Calculated properties

crystal & system & method & remark & emission width at 300 K (electron capture at charge -1) [eV] \\
\hline
rhombohedral TiBaO$_3$ & Cu$_{Ti}$ & DD-RSH-CAM & further charges may be stable & 0.75 \\